Calculated properties

compound  space group  theory  volume [Å³/atom]
monoclinic Zr$_{2}$N$_{2}$O  C2/m  r2SCAN meta-GGA  12.2
triclinic Ag$_{3}$AuO$_{6}$  P1  SevenNet-l3i5 (machine-learned potential)  13.6
ZnSc$_{2}$Se$_{4}$ spinel  -  DFT (PBEsol)  23.2
rhombohedral ScI$_{3}$  R$\bar{3}$  r2SCAN+D3(BJ)  38.3
stannite Cu$_{2}$CdGeSe$_{4}$  -  DFT-LDA  22.1
Fe5AlSi4  P4/mmm  r2SCAN meta-GGA  10.4
orthorhombic Mg$_{6}$ZrSc$_{7}$  Amm2  DFT (PBEsol)  22.9
CsCl-type H$_{4}$NCl  P$\bar{4}$3m  MS2  9.5
Cs2LuAgF6  Fm-3m  r2SCAN meta-GGA  19.2
orthorhombic Ca$_{8}$PdAu$_{5}$Zn$_{2}$  Fmm2  DFT (PBEsol)  24.5
triclinic PtNi$_{2}$Te$_{3}$Se$_{2}$S  P1  rev-vdW-DF2  20.5
cubic Ca$_{2}$MgMoO$_{6}$  Fm$\bar{3}$m  r2SCANh  11.6
Y3Pd2Ga3Ge  P-62m  PET-OMat-S (machine-learned potential)  20.3
tetragonal TiV  P4/nmm  r2SCAN+D3(BJ)  14.9
monoclinic Ag$_{2}$In$_{2}$TeSe$_{3}$  C2  r2SCAN meta-GGA  29.5
tetragonal Mg$_{3}$TiRh$_{4}$  P4/mmm  MACE-MPA-0 (machine-learned potential)  15.0